Nb2Ni3Ge in P63/mmc | DFT (PBE) | maximum spin magnetic moment on a single atom: 0.470 μ_B